Crystal; Case; Method; Remark; Result
(Ga, Lu)-codoped w-AlN with Ga on 4.17% and Lu on 4.17% of cation sites; stress-free, Al44Ga2Lu2N48 SQS supercell, one configuration; DFT-LDA; -; longitudinal sound speed along c at open circuit 9.88 km/s
a-InGaZnO (In:Ga:Zn = 1:4:1); "Ga atom (bonded to 4 O; 3.65 Å from the defect) at an O vacancy holding one H (charge -1; as H on metal; the missing O was bonded to 1 In and 2 Ga; nearest metals Ga at 1.7 Å, In at 1.8 Å, Ga at 2.3 Å, Ga at 3.2 Å and Ga at 3.3 Å)"; HSE06 on r2SCAN geometries; "such values missed their lab check; a learned potential made the glass; metals trap two of the electrons, and in HSE06 such forms are almost never as stable as charge +1"; quadrupole coupling C_Q of ⁷¹Ga 22.0 MHz